amorphous InGaZnO4 (cooled at 270 K/ps), Ga atom (neighbours O at 1.87, 1.87 and 1.91 Å; H at 1.51 Å; nearest metal In at 2.96 Å; 1.51 Å from the defect) at an O vacancy holding one H (charge -1; as H on metal; the missing O was bonded to 2 In and 1 Ga; nearest metals Zn at 1.7 Å, In at 2.0 Å, In at 2.5 Å, Zn at 3.0 Å and Ga at 3.5 Å)
functional: LAK ΔSCF on r²SCAN geometries
remark: not checked against measurements; a learned potential made the glass; it may ionize in a larger cell; metals trap two of the electrons, and in HSE06 such forms are almost never as stable as charge +1; without the cell's charged background, about 0.2 eV higher per unit of positive charge
core-level Ga 2p binding-energy shift (relative to its element's mean in the defect-free film): -0.20 eV